Calculated properties

Ni3Al5 (space group C2/m) by EAM (force field) => softest optical mode frequency at q = 0 (negative if unstable) 120.7 cm⁻¹
W4CoP (space group P4/mcc) by GGA-PBEsol => electronic density of states near the Fermi level (within about 0.4 eV) 0.485 states/eV per atom
tetragonal Cd₄Ag₅ (space group I4/mmm, No. 139) by SevenNet-0 (machine-learned potential) => E_form -0.1 eV per atom
rhombohedral Y₄HfZr₃O₁₄ (space group R-3m, No. 166), +3% biaxial strain in the (0001) plane by r²SCAN => calculated min. direct gap 3.527 eV
trigonal VTi₂SiC₄ (space group P3m1, No. 156) by RPA@r2SCAN => E_form 0.0 eV per atom
orthorhombic Ir₃NiSi₂ (space group Ibam, No. 72) by GGA-PBEsol => electronic density of states near the Fermi level (within about 0.4 eV) 0.667 states/eV per atom, energy per atom referenced to the P-4m2 atomic arrangement 13.38 meV per atom
HfFeBC (space group P4/nmm) by GGA-PBEsol (remark: not the ground state) => mean atomic volume 10 Å^3/atom
hexagonal KYbS₂ (space group P6₃/mmc, No. 194) by MACE-MPA-0 (machine-learned potential) (remark: doubtful: it relaxed to a cell whose proportions differ from the given one's by over 8%) => c11 27.08 GPa, c12 30.81 GPa, c13 24.79 GPa, c33 40.95 GPa, c44 19.62 GPa
monoclinic KTlO (space group C2/m, No. 12), -3.6% uniaxial strain along [010] by LDA => calculated bandgap energy 1.0 eV
ZrLiGe (space group I4/mmm) by PET-OMat-S (machine-learned potential) (remark: without LO-TO splitting) => maximum zone-center phonon frequency (no LO-TO splitting) 402 cm⁻¹
trigonal Pb₅SnSe₆ (space group P-3m1, No. 164) by LDA (remark: doubtful: the gap is so narrow that the bands may be crossed or inverted) => calculated bandgap energy 0.1 eV
tetragonal SrRu₂Sn₂ (space group I4/mmm, No. 139) by WC => electronic density of states near the Fermi level (within about 0.2 eV) 0.441 states/eV per atom
trigonal In₃Ga₄BSb₈ (space group P3m1, No. 156) by MS-PBEl (remark: doubtful: it includes the strain energy of another functional's geometry) => E_form 0.0 eV per atom
triclinic Ir₈Te₅S₇ (space group P1, No. 1), -2.4% biaxial strain in the (001) plane by r²SCAN => maximum distance from Te to its first-shell neighbors 2.676 angstrom, out-of-plane strain ε⊥ for the (001) orientation 1.625 %
hexagonal Lu₃CuSiSe₇ (space group P6₃, No. 173) by GGA-PBEsol => hole effective mass (harmonic mean over directions) 0.621 m₀
orthorhombic Co₃Ga (space group Cmcm, No. 63), on the lattice of Co3Si by GGA-PBEsol => longitudinal sound speed in the polycrystalline material 6.210 km/s, polycrystalline transverse sound velocity 2.792 km/s, ΘD (elastic) 430.5 K
Cd4N3 (space group I4/mmm) by SevenNet-l3i5 (machine-learned potential) => c44 21.68 GPa, ν (Hill average) 0.386
cubic Nb₃Pt (space group Pm-3n, No. 223), on the lattice of Hf3Pt by GGA-PBEsol => electronic density of states near the Fermi level (within about 0.2 eV) 1.456 states/eV per atom
SrLaCuS3 (space group Cmcm), -1.6% uniaxial strain along [010] by r²SCAN => maximum distance from La to its first-shell neighbors 2.889 angstrom, average transverse strain 0.436 %
monoclinic C₂H₃InClN (space group P2₁/m, No. 11), at 0.5 GPa by PET-OMat-S+D3(BJ) (machine-learned potential) => mean atomic volume 15 Å^3/atom
monoclinic Na₂LaSbSe₄ (space group P2/m, No. 10) by HSE06 => mean atomic volume 27 Å^3/atom
rhombohedral Sn₃Si₃C₈ (space group R3m, No. 160) by r²SCAN => a 3.256 angstrom, c 55.91 angstrom, mass per unit volume 5.207 g/cm^3, avg. NN distance rNN 1.897 angstrom, shortest C nearest-neighbour distance 1.585 angstrom, maximum distance from C to its first-shell neighbors 2.206 angstrom
rhombohedral SrCa₂Ga₄O₉ (space group R32, No. 155), on the lattice of SrCa2In4O9 by r²SCAN => CBM effective mass 0.26 m₀
tetragonal Pt₄CoAl₅ (space group P4/mmm, No. 123) by r²SCAN => electronic density of states near the Fermi level (within about 0.2 eV) 0.307 states/eV per atom, spin polarization P close to the Fermi level 4.64 %, largest on-site spin moment 1.096 Bohr magnetons